With PBEsol+U, we obtain for perovskite potassium vanadium trifluoride (remark: not the ground state) a max. atomic spin moment m$_s$ of 2.709 μB.

Calculations on MgTi$_2$ (#194) (same cell size and shape as Ti$_2$Ga) with PBE (remark: doubtful) yield a max. atomic spin moment m$_s$ of 0.247 μB.

With PW91, we obtain for titanium nickel stannide (#216) (same cell size and shape as HfNiSn) a max. atomic spin moment m$_s$ of 0.000 μB.

Calculations on NiTiGe (#216) (same cell size and shape as TiNiSb) with LDA yield a max. atomic spin moment m$_s$ of 0.000 μB.

With LDA, we obtain for Au$_3$Mo (#225) (remark: not the ground state) a max. atomic spin moment m$_s$ of 0.285 μB.

With revTPSS, we obtain for CoZrSb (#216) (same cell size and shape as TiCoSb) a max. atomic spin moment m$_s$ of 0.000 μB.

Calculations on titanium(II) fluoride (#225) with PW91 yield a max. atomic spin moment m$_s$ of 1.515 μB.

Calculations on vanadium(II) selenide (#194) (same cell size and shape as NiSe) with HSE03 yield a max. atomic spin moment m$_s$ of 1.907 μB.